| Formula | Case | Theory | Remark | Result |
|---|---|---|---|---|
| hydrogen diffusion along the CSL heterointerface of Ir(111) and β-phase Si₃N₄(0001) | matched at 25:3 surface cells, rotated by 30°, Si3N4 strained by 3.2% and 3.2% | GGA-PBEsol | the same calculation in r2SCAN missed its lab check; an idealized interface; some host atoms leave their sites in the lowest form | activation energy for migration of interstitial H along [1̄01] 1.24 eV; activation energy for migration of interstitial H along [12̄1] 1.24 eV |
| amorphous 1:3:6 indium-gallium-zinc oxide | O atom (bonded to 1 In, 2 Ga and 1 Zn; 2.99 Å from the defect) at an O vacancy holding two H (charge 0; as two H on metals; the missing O was bonded to 3 In and 1 Zn; nearest metals Zn at 2.3 Å, In at 2.3 Å, In at 2.4 Å, In at 2.5 Å and In at 3.0 Å) | r²SCAN | such values missed their lab check; a learned potential made the glass | nuclear quadrupole coupling constant C_Q of ¹⁷O -2.04 MHz; quadrupolar asymmetry parameter η_Q 0.72 |
| diamond cubic silicon | (Cᵢ + Nᵢ) complex, net spin 1 μB at charge 0 and 0 μB at charge -1 | r²SCAN | such barriers missed their lab check, and real ones can be far lower | height of the crossing point above the initial-state minimum in the configuration coordinate diagram, electron capture at q = 0 0.03 eV; activation barrier for capture of an electron at charge 0, Marcus model 0.03 eV; Marcus barrier for hole capture in charge state -1 1.04 eV |
| OH-terminated amorphous HfO₂ (6.7 OH nm⁻²) | Cl atom (bonded to Nb; Cl-Nb 2.32 Å; one of 3 alike) of intact adsorbed NbCl5, coverage 0.84 per nm² | PBEsol ΔSCF on r2SCAN+rVV10 geometries | its lab check passed, but had no case like this; one small patch, and a learned potential made the glass; a bond of the surface opens | Cl 2p3/2 core ionization energy (relative to the vacuum level of the surface with no adsorbate, calibrated using one experimental peak) 202.76 eV |